Calculated properties

DFT (r2SCAN) run on LaIrIn2 in Cmcm finished: bulk modulus K = 90 GPa